Simulation summary

## CuAgIn₄ [No. 123], in the AuAgIn₄ lattice
GGA-PBEsol results
density of states within about 0.2 eV of the Fermi energy: 0.382 states/eV per atom

## W₂IrRu [No. 65]
rSCAN results
density of states within about 0.2 eV of the Fermi energy: 0.726 states/eV per atom

## CdZr₂N [No. 166], in the MgZr₂N lattice
DFT-LDA results
density of states within about 0.2 eV of the Fermi energy: 0.661 states/eV per atom
average v_F: 3.605 10⁵ m/s

## Cu3Cd [Pm-3m], on the lattice of Au3Cd
r2SCAN+rVV10+SOC results
density of states within about 0.2 eV of the Fermi energy: 0.334 states/eV per atom

## Mg2Rh [P-3m1]
r2SCAN+rVV10 results
density of states within about 0.2 eV of the Fermi energy: 0.421 states/eV per atom

## ScSb₂ [No. 140]
HSEsol results
density of states within about 0.2 eV of the Fermi energy: 0.483 states/eV per atom

## BaInGa₃ [No. 119], +1% (001) biaxial strain
r2SCAN-L results
density of states within about 0.2 eV of the Fermi energy: 0.266 states/eV per atom
E(ε) − E(0): 1.080 meV atom⁻¹
mean biaxial stress (tension positive): 0.693 GPa

## Sc₂SeS [No. 194]
r2SCAN-L results
density of states within about 0.2 eV of the Fermi energy: 0.404 states/eV per atom

## TiRu₂RhAl₂ [No. 65], under uniaxial strain of +1.2% in the [010] direction
r2SCAN+SOC results
density of states within about 0.2 eV of the Fermi energy: 0.356 states/eV per atom
E(ε) − E(0): 1.725 meV atom⁻¹
uniaxial stress (+ tensile, − compressive): 3.451 GPa

## PtTe [No. 166], under uniaxial strain of -2.4% in the [1-100] direction
r2SCAN+rVV10 results
density of states within about 0.2 eV of the Fermi energy: 0.444 states/eV per atom
average v_F: 8.245 10⁵ m/s

## SrZn₂GaSn [No. 44]
optB88-vdW results
density of states within about 0.2 eV of the Fermi energy: 0.278 states/eV per atom

## Ti₃Ir₂NiZn₃ [No. 189], in the Ti₃Ir₂NiAl₃ lattice
DFT-LDA results
remark: doubtful: the average over energy may be far from the value at the Fermi level itself, and can even change the other way
density of states within about 0.2 eV of the Fermi energy: 0.728 states/eV per atom

## PtCu₆Zn [No. 123]
vdW-DF3-opt1 results
density of states within about 0.2 eV of the Fermi energy: 0.290 states/eV per atom

## TaPd₂Pt [No. 123], in the VPd₂Pt lattice
GGA-PBEsol results
density of states within about 0.2 eV of the Fermi energy: 1.321 states/eV per atom
average v_F: 2.475 10⁵ m/s

## SnGe₃C₂ [No. 156], at 2.5 gigapascals
HSE results
density of states within about 0.2 eV of the Fermi energy: 0.115 states/eV per atom

## LaAgSb [No. 109]
MS-PBEl results
density of states within about 0.2 eV of the Fermi energy: 0.610 states/eV per atom